First-principles data

trigonal LaNa$_3$As$_2$ [#164] by HSE06 → onset of strong absorption (10 per μm) 2.165 eV, reflectance at 589 nm 37.60 %, refractive index at 589 nm 4.148, extinction coefficient at 589 nm 0.298, refractive index at 193 nm 0.988, extinction coefficient at 193 nm 1.947
fcc Ag by HSE06 → density of states within about 0.2 eV of the Fermi level 0.237 states/eV per atom, mean Fermi velocity 16.07 10⁵ m/s, shear modulus (Hill average) 28.67 GPa, Young's modulus (Hill average) 77.58 GPa, Poisson's ratio (Hill average) 0.353, longitudinal speed of sound in a polycrystal 3.533 km/s; vs experimental value: shear modulus = 30 GPa (fcc), Young's modulus = 75.8 GPa (fcc, average), Poisson's ratio = 0.38 (298 K), longitudinal speed of sound = 3.6 km/s (isotropic)
TiRu4In [F-43m] by HISS → volume 15.2 Å³ per atom
tetragonal Nb$_2$BaAg$_2$O$_7$ [#139] by TASK → hole mass (harmonic mean over directions) 1.766 m_e
tetragonal CHN, at 2 GPa by M05-2X → calculated smallest direct gap 11.40 eV
beta-oxygen (O) by HSE06+D3 → largest spin moment on one atom 0.831 μB, energy relative to the C2/m structure 2.33 meV/atom
triclinic Ti$_2$HfSi$_3$ [#2] by HSE12s+SOC (remark: doubtful: it includes the strain energy of another functional's geometry) → energy relative to the C2 order -1.806 meV/atom
WCo5 [Cmmm] by PBEsol → formation energy 0.00 eV per atom
trigonal ordered Cd$_{0.125}$Mg$_{0.875}$S$_{0.75}$Se$_{0.25}$ [#156] by HSE06 → electron effective mass 0.30 electron masses
tetragonal UNa$_2$O$_4$ [#139] by r²SCAN → lattice constant a 4.335 Å, lattice constant c 11.65 Å, density 5.277 g/cm³, mean distance to the nearest neighbour 2.074 Å; vs experimental value: UNa2O4 (phase not stated): density = 5.51 g/cm³
monoclinic HfVSe$_3$Te [#6] by r2SCAN+D3(BJ) → density 6.805 g/cm³, mean distance to the nearest neighbour 2.588 Å, lattice constant a 6.336 Å, lattice constant b 3.598 Å, lattice constant c 6.359 Å, β of the conventional cell 90.50 °
tetragonal Pd$_2$PtFeMn$_2$ [#99], uniaxial strain ∥ [110]: +3% by PBEsol (remark: not the ground state) → volume 14.1 Å³ per atom